At the r²SCAN level, Co3Pt4Sb [I4/mmm] shows a formation energy of -0.10 eV per atom.
According to r²SCAN, skutterudite CoAs3 has a formation energy of -0.28 eV per atom.
At the r²SCAN level, YHg2 [P6/mmm] shows a formation energy of -0.49 eV per atom.
At the HSE level, LiGe2P3 [Cmc2_1] shows a formation energy of -0.21 eV per atom.
At the r2SCAN+rVV10 level, AgHgSe2 [R-3m] shows a formation energy of -0.09 eV per atom.
According to r²SCAN, Ti6Pt2CN [R-3] has a formation energy of -1.15 eV per atom.
Experiment gives Ti3O5 (β) a formation enthalpy of -585 kcal/mol (298 K). According to r2SCAN+U, Ti3O5 [P-1] has a formation energy of -3.22 eV per atom.
At the r²SCAN level, Sc2In2N3 [R-3m] shows a formation energy of -1.10 eV per atom.
At the r²SCAN level, AgGaSiO5 [P1] shows a formation energy of -1.76 eV per atom.
At the r²SCAN level, Co2CrGe [P6_3/mmc] shows a formation energy of 0.10 eV per atom.
According to r2SCAN+U+rVV10, CuRhO3 [P-1] has a formation energy of -0.83 eV per atom.
At the r²SCAN level, Ba2HfReN5 [Cmcm] shows a formation energy of -1.20 eV per atom.
Measurements on Li2BeCl4 (phase not stated) find a formation enthalpy of -1320 kJ/mol (298 K). According to r2SCAN0, Li2BeCl4 [Pnma] has a formation energy of -1.94 eV per atom.
At the r2SCAN+rVV10 level, Bi2Sn3Te2S4 [R-3m] shows a formation energy of -0.38 eV per atom.
At the r²SCAN level, ScOsO4 [P2_12_12] shows a formation energy of -2.24 eV per atom.
According to r²SCAN, Be2GeON2 [C2] has a formation energy of -1.45 eV per atom.
At the r²SCAN level, CaB2TeO6 [Cc] shows a formation energy of -2.29 eV per atom.
According to r²SCAN, NaAl2Sb2O6F [R32] has a formation energy of -2.32 eV per atom.
According to r²SCAN, Be4NiO3 [P-4m2] has a formation energy of -2.27 eV per atom.
At the r2SCAN+rVV10 level, Cu2PSe4F [C2] shows a formation energy of -0.41 eV per atom.
According to r²SCAN, Nb4Fe3Ge [Im-3m] has a formation energy of -0.04 eV per atom.
At the r²SCAN level, TiIn2C [C2] shows a formation energy of -0.47 eV per atom.
According to r²SCAN, CuAl3O6 [P-3m1] has a formation energy of -2.54 eV per atom.
According to r2SCAN+U, MgMn2MoO6 [Pna2_1] has a formation energy of -2.23 eV per atom.